First-principles data

Formula  Space group  Case  Theory  Remark  Result
amorphous Ga2O3  -  Ga atom (neighbours O at 1.87, 1.87, 1.89 and 2.02 Å; nearest metal Ga at 2.77 Å; 1.95 Å from the defect) at an O vacancy holding one H (charge 0; as H on metal; the missing O was bonded to 4 Ga; nearest metals Ga at 1.6 Å, Ga at 2.0 Å, Ga at 2.2 Å, Ga at 2.2 Å and Ga at 3.3 Å)  HSE06 on r2SCAN geometries  not checked against measurements; a learned potential made the glass; it may ionize in a larger cell; this method's Ga and In couplings were 30 to 70% too small in two measured radicals; the isotropic part lacks core polarization; this form is never the stable one in HSE06  ⁶⁹Ga isotropic hyperfine coupling constant 900 MHz; ⁶⁹Ga principal hyperfine coupling (smallest in magnitude) 863 MHz; gallium-69 principal hyperfine parameter A of intermediate magnitude 865 MHz; principal ⁶⁹Ga HFCC (largest in magnitude) 972 MHz
gaseous AlClI  -  name: chloroiodoaluminium  binary-encounter-Bethe (BEB) theory on Hartree-Fock orbitals with an ωB97M-V threshold  not checked against measurements  maximum total electron ionization cross section σ_max 11.4 Å²; incident electron energy at maximum ionization cross section 56 eV
asymmetric 58° GB in hcp Ru with (5 -7 2 11) of one grain parallel to (5 -3 -2 -1) of the other  -  -  r²SCAN  -  r_max of the interstitial voids (to the nearest nucleus) 2.20 Å
a-SiBCN (8 at.% H, Si28B24N54C8H10 supercell)  -  reaction B-C + HF → B-F + H-C of one molecule with one B-C bond, cleavage of one 1.55 Å bond selected for a low-lying TS, attacked B coordinated to 2 N and 1 C, departing C to 3 B and 1 Si at 93°, 99° and 105° relative to the cleaved bond  rev-vdW-DF2 on r2SCAN+rVV10 geometries  barely checked against measurements; the glass is a bond-switching model; this glass's gap and easiest reactions may be those of defects; probably about 0.2 eV too low, to judge by coupled cluster on molecules  saddle-point energy (isolated molecule + pristine glass taken as zero) 1.06 eV; activation energy relative to the molecule's lowest-energy state next to the bond 1.86 eV
bare Ru(0001) as against amorphous SiO2 with 4.1 × 10¹⁴ OH/cm²  -  initial uptake of (cyclopentadienyl)tris(dimethylamido)hafnium after the inhibitor butanal (100 Pa; a full layer wherever it stays), precursor partial pressure 10 Pa  transition-state theory on optB88-vdW//r2SCAN+rVV10 (no better than guessing on published processes)  r2SCAN+rVV10 missed its lab check on sticking probabilities; first steps on ideal surfaces, not a film's selectivity; one patch of a glass that a learned potential made; the slab has a lower form; this approach missed its lab check on selectivity; uptake on Ru(0001) may be too high  log10 of the ratio of the uptake rate on Ru(0001) to that on SiO2 at 150 °C -11.8; log10 of the ratio of the uptake rate on Ru(0001) to that on SiO2 at 250 °C -11.6; log10 of the ratio of the uptake rate on Ru(0001) to that on SiO2 at 350 °C -11.5
CoGa3  No. 136  relaxed using the r2SCAN functional  LAK  -  average carrier speed at the Fermi level 4.47 ×10⁵ m/s
Sc(CH3)I2 on Al/Sc-terminated Al3Sc(111)  -  -  rev-vdW-DF2  -  net Bader charge of the adsorbate -0.44 e; work function change upon adsorption at one adsorbate per 1.16 nm² 0.09 eV; ω_max of the adsorbate (harmonic) 2896 cm^-1
2H-WS2  No. 194  As interstitial (As_i)  r2SCAN+rVV10 with HSE06 band edges  a lower state may be missing  charge-state transition level (2+/+) referenced to the VBM 0.33 eV; charge-state transition level (2+/+) under the CBM 1.25 eV; charge-state transition level (+/−) referenced to the VBM 0.57 eV; charge-state transition level (+/−) under the CBM 1.01 eV
CH3CH(CH)NC(CH3)NCH(CH3)CH3(ads) → CH3CH(CH3)NC(CH3)N(ads) + CH3CHCH(ads) on mixed-terminated (Al/Co) CoAl(110)  -  -  r2SCAN+rVV10//rev-vdW-DF2  not checked against measurements; the program warned about an electronic state; the slab's lower magnetic state isn't used  reaction energy at infinite separation of the adsorbed species -0.53 eV
Os  No. 194  1/3[-12-10](10-10) slip, ε⊥ = +3% (tension positive), energies as enthalpies at the resulting constant normal stress  LDA on r2SCAN geometries  not checked against measurements; the true top may lie between two points  unstable stacking fault energy γ_usf with in-plane relaxation also allowed 1144 mJ/m²
CF2 adsorbed at the bare (001) face of monoclinic HfO2  -  coverage 0.95 per nm², reacted: split into CF (on Hf and O) and F (on Hf), 1 C-F bond opened  ωB97M-V//r2SCAN+rVV10  not checked against measurements; the surface is metastable, as it has a lower form  reactive adsorption energy E_ads vs. gas-phase adsorbate (more negative = stronger binding) -4.47 eV
O2_Se defect in free-standing single-layer 2H-WSe2  -  -  HSE  a lower bound, as the guest's own compounds aren't counted; not checked against measurements  energy of formation when neutral, tungsten-rich, taking oxygen from O2 gas -2.23 eV; energy of formation when neutral, selenium-rich, taking oxygen from O2 gas -1.26 eV